Calculated properties

| Compound | System | Theory | Remark | Result |
|---|---|---|---|---|
| hydroxyl-terminated α-Al2O3(0001) at a bridging OH coverage of 15.3 nm⁻² | adsorbed product of the step O-H* + GaMe3 → O-GaMe2* + CH4, surface coverage 0.73 nm⁻² | r²SCAN on r²SCAN+rVV10 geometries | the product may have lower forms | shift of the vacuum level by the adsorbate (relative to the adsorbate-free surface) 0.31 eV |
| calcium- and germanium-codoped wurtzite AlN, with 12.5% and 12.5% of cation sites occupied, respectively | zero stress, one Al36Ca6Ge6N48 special quasirandom structure (SQS) | r²SCAN+rVV10 | not checked against measurements | lattice constant a 3.189 Å; lattice constant c 5.091 Å |
| BH3* → BH2* + H* on Mo(110) precovered with 7.1 F/nm² | surface cell area 1.12 nm² | harmonic transition-state theory on optB88-vdW//rev-vdW-DF2 | the same calculation in rev-vdW-DF2 missed its lab check on clean surfaces' barriers; the layer rearranges into a higher form than its reference, and a lower one may exist | log10 of the forward rate constant in s⁻¹ (200 °C) 10.5; log10 of the forward rate constant in s⁻¹ (300 °C) 11.0; log10 of the forward rate constant in s⁻¹ (400 °C) 11.4; log10 of the backward rate constant in s⁻¹ (300 °C, per site at unit coverages) 9.8 |
| Ru(0001) (clean surface) | reaction HfCp(NMe2)3 → C11H22HfN3* + H* (by C-H scission; HfCp(NMe2)3 = (cyclopentadienyl)tris(dimethylamido)hafnium) at a full inhibitor layer of methanethiol (bound by MeSH → CH3S* + ½ H2; 6.3 per nm²), less one molecule per cell,, 1.57 nm² supercell | r²SCAN+rVV10 | not checked against measurements; the inhibitors move aside, over an unknown barrier | transition-state energy (relative to the separated reactants) -0.01 eV; activation barrier (from the adsorbed state) 0.77 eV; shift of the transition-state energy by the inhibitor (inhibited less uninhibited surface, each at its best site) 3.04 eV; reaction energy (from the separated reactants to the adsorbed products) -0.57 eV |